DFT results

Task: estimate the r2SCAN result for ZrAg₃F₇ [Cm].
Answer: average distance from the Zr site to its 7 nearest neighbors 2.071 Å

Q: What does r2SCAN give for WZrSi2 [P21/m]?
A: The average distance from the Zr site to its 7 nearest neighbors is 2.720 Å.